MnGeTeO6 [P-31c] by r2SCAN+U → electron effective mass in the ab plane 0.34 m_e, electron effective mass along c 0.48 m_e
BaInSn4 [F-43m] by DFT-r2SCAN → DOS(E_F) 0.43 per eV per atom
FePtCl6 [C2/c] by r2SCAN+U+rVV10 → net spin moment 0.0 μB per atom
MnFe5Co6 [Immm] by DFT-r2SCAN → atomic volume 12 Å³ per atom
Y3Zn4Si2 [C2/m] by DFT-r2SCAN → atomic volume 20 Å³ per atom
MgHg3Te4 [Pmn21] by r2SCAN+rVV10 shifted to the HSE06 gap → refractive index n_a at 589 nm 3.37, refractive index along the b axis at 589 nm 3.34, refractive index for 589 nm light polarised parallel to the c-axis 3.30
Fr2LiGaF6 [P-3m1] by DFT-r2SCAN → n(Ga 4s) per atom summed over filled states 0.4, occupied Ga 4s band center relative to the valence band maximum -4.39 eV, n(Ga 4p) per atom summed over filled states 0.6, occupied Ga 4p band center relative to the valence band maximum -2.57 eV, n(F 2p) per atom summed over filled states 5.7, occupied F 2p band center relative to the valence band maximum -0.98 eV
Ba2SnS4 [Pna21] by r2SCAN+rVV10 → formation energy relative to the convex hull 14 meV/atom, cohesive energy 4.58 eV atom⁻¹, density 4.17 g/cm³, formation energy per atom including spin-orbit coupling -1.691 eV atom⁻¹; vs experiment: density 4.18 g/cm³ (orthorhombic, calculated from lattice parameters, X-ray)